DFT results

At the PBE0+SOC level, orthorhombic KAu$_{2}$PSe$_{4}$ (space group I222, #23) shows a theoretical largest E$_{g}$ near the Fermi energy of 2.393 eV and a theoretical energy gap between occupied and unoccupied states of 2.393 eV.

According to GAM, I substituting for S (site 3 of 5) in Hf3S5Te (space group P3m1) (1 in 20) has a N(E) within ~0.4 eV of E$_{F}$ of 0.283 states/eV per atom.

According to PET-OMat-S (machine-learned potential), monoclinic La$_{2}$Ni$_{2}$Ga (space group C2/c, #15) has a formation energy per atom of -0.48 eV/atom.

According to r²SCAN, a (100)-oriented monoclinic ordered InAs$_{0.4}$Sb$_{0.6}$ surface (space group C2/m, #12) (film thickness 11.9 Å) has an electron work function of 4.44 eV.

At the MS1 level, Nb substituting for Ti (site 3 of 3) in trigonal ordered Hf$_{0.5}$Ti$_{1.5}$AlC (space group P3m1, #156) (sublattice concentration 1/12) shows a N(E) within ~0.4 eV of E$_{F}$ of 0.353 states/eV per atom.

At the PBEsol+SOC level, the (110) surface of PuSb2 (space group Cmce) (4.3 Å film) shows a N(E) within ~0.4 eV of E$_{F}$ of 1.744 states/eV per atom, a largest on-site spin moment of 4.626 μ_B and a magnitude of the largest atomic orbital magnetic moment of 2.778 μ_B.

According to PET-OMAD-S (machine-learned potential), rhombohedral Pb$_{3}$SnS$_{3}$Se (space group R3m, #160) has a V/N of 25.8 Å3/atom.

According to SevenNet-l3i5 (machine-learned potential), Li substituting for Pd (next to 4 Mo and 8 Pd) in tetragonal MgMoPd$_{6}$ (space group P4/mmm, #123) (sublattice concentration 1/24) has an energy of substitution of -0.16 eV.

At the SevenNet-0+D3(BJ) (machine-learned potential) level, monoclinic ordered GaAl$_{0.5}$In$_{0.5}$Se$_{3}$ (space group Cm, #8) shows a bulk modulus of 35 GPa.

At the HISS level, the (11-20) surface of Ta2NbWC3 (space group R3m) (7.7 Å film) shows a theoretical band-gap energy of 0.00 eV.

At the PET-OMAD-S+D3(BJ) (machine-learned potential) level, rhombohedral In$_{6}$PAs$_{5}$ (space group R3, #146) shows a Voigt–Reuss–Hill shear modulus of 24.94 GPa, a VRH Young's modulus of 65.80 GPa, a c$_{11}$ of 95.27 GPa, a c$_{12}$ of 48.11 GPa, a c$_{13}$ of 36.85 GPa and a c$_{33}$ of 111.7 GPa.

According to optB88-vdW, a (100)-oriented tetragonal MgHfBi surface (space group P4/nmm, #129) (film thickness 8.7 Å) has a theoretical band-gap energy of 0.00 eV.

According to r2SCAN+SOC, a (10$\bar{1}$0)-oriented trigonal Nb$_{2}$Ru surface (space group P$\bar{3}$m1, #164) (film thickness 7.8 Å) (remark: doubtful: it includes the strain energy of another functional's geometry) has a specific surface energy of 2.74 J m⁻².

According to r²SCAN, orthorhombic Mg$_{3}$BeC$_{4}$N$_{8}$ (space group I222, #23) (remark: doubtful) has a harmonic mean of the directional hole effective masses of 1.387 m0.

At the MACE-MPA-0 (machine-learned potential) level, cubic MgScGa (space group F$\bar{4}$3m, #216) shows a V/N of 22.8 Å3/atom.

According to SevenNet-0+D3(BJ) (machine-learned potential), a (001)-oriented NaInSi$_{2}$O$_{6}$ pyroxene surface (film thickness 7.7 Å) has a specific surface energy of 1.40 J m⁻².

At the PBEsol level, orthorhombic PtCo$_{3}$Rh$_{2}$Al$_{6}$ (space group Amm2, #38) (remark: doubtful) shows a net spin moment of 0.04 μB per atom.

According to PBEsol+D3(BJ), the (001) surface of Au2Ga5 (space group C2/c) (7.4 Å film) has a theoretical band-gap energy of 0.00 eV.

At the PET-OMat-S (machine-learned potential) level, cubic VCrMnSi (space group F$\bar{4}$3m, #216) shows a V/N of 11.9 Å3/atom.

At the LDA level, a (11$\bar{2}$0)-oriented rhombohedral YNi$_{4}$ZnSn$_{2}$ surface (space group R$\bar{3}$m, #166) (film thickness 6.3 Å) (remark: doubtful: it includes the strain energy of another functional's geometry) shows a specific surface energy of 1.80 J m⁻².

According to PBEsol, a (110)-oriented tetragonal YSc$_{2}$Ir$_{3}$ surface (space group P4/mmm, #123) (film thickness 9.1 Å) has a specific surface energy of 1.82 J m⁻².

According to LDA, a (110)-oriented tetragonal IrCo$_{2}$Al surface (space group P4/mmm, #123) (film thickness 7.4 Å) has a net spin moment of 0.30 μB per atom.

According to r²SCAN, a neutral Ti-on-Au antisite in Ti6PtAu (space group Pm-3) (32-atom cell) has a N(E) within ~0.4 eV of E$_{F}$ of 1.209 states/eV per atom.

At the HSE06 level, a neutral Bi vacancy (site 2 of 3) in orthorhombic Ba$_{5}$Bi$_{3}$O (space group Fmmm, #69) (36 atoms/cell) shows a theoretical largest E$_{g}$ near the Fermi energy of 0.494 eV.

At the HISS level, Mo4Ni3 (space group Cmmm) (remark: doubtful: the cells may be in different spin or electronic states, so their differences needn't come from the stated change) shows a N(E) within ~0.4 eV of E$_{F}$ of 0.629 states/eV per atom.

According to HSE06, tetragonal ordered In$_{2.5}$Ga$_{0.5}$S$_{4}$ (space group I$\bar{4}$, #82) has a N(E) within ~0.4 eV of E$_{F}$ of 0.217 states/eV per atom.

According to PET-OMat-S (machine-learned potential), Tl substituting for Al in Fe2Al3Si (space group Fd-3m) (1 in 12) has an energy of substitution of 2.32 eV.

According to r²SCAN, a neutral Se vacancy (next to 2 Cd and 2 Hg) in Cd3HgSe2Te2 (space group Amm2) (32-atom cell, from the pure elements) has a defect formation energy of 1.85 eV.

According to r²SCAN, Sc substituting for Ti in TiNbGe (space group P4/nmm) (1 in 8) has an energy of substitution of 0.70 eV.

According to LDA, a neutral interstitial Li atom in cubic RbMgBO$_{3}$ (space group P2$_{1}$3, #198) (24 atoms/cell) has a total spin moment per cell of 0.926 μ_B and a largest on-site spin moment of 0.034 μ_B.

At the LDA level, a (001)-oriented tetragonal Ir$_{2}$NiO$_{6}$ surface (space group P4$_{2}$/mnm, #136) (film thickness 4.6 Å) shows a N(E) within ~0.2 eV of E$_{F}$ of 1.308 states/eV per atom, a spin polarization near E$_{F}$ of 4.27 % and a largest on-site spin moment of 0.065 μ_B.

At the PBEsol level, rhombohedral Mg$_{6}$S$_{5}$Se (space group R3, #146) shows a harmonic mean of the directional hole effective masses of 0.721 m0.